First-principles data

r2SCAN+D3(BJ) predicts that Pt3S4O2 [R3] has a hole effective mass (harmonic mean over directions) of 0.988 mₑ and a maximum zone-centre phonon frequency ω$_{max}$ of the modelled cell of 438.7 cm-1.